{"formula": "Sr₂Y₄Au₄ZnAgIn₆", "sg": "No. 44", "xc": "r²SCAN", "density of states within about 0.4 eV of the Fermi level [states/eV per atom]": 0.377}
{"formula": "C₈H₄Cl₂N₂", "sg": "No. 15", "case": "at 4 gigapascals", "xc": "r²SCAN+D3(BJ)", "longest distance from C to its first shell of neighbours [Å]": 1.423, "change in volume [%]": -16.61}
{"formula": "CoAg₃Au₃In₅", "sg": "No. 156", "xc": "HSEsol", "computed band gap [eV]": 0.0}
{"formula": "Zr₆Co₄AgAu", "sg": "No. 139", "case": "uniaxial strain ε = +1% along [001]", "xc": "GGA-PBEsol", "computed band gap [eV]": 0.0}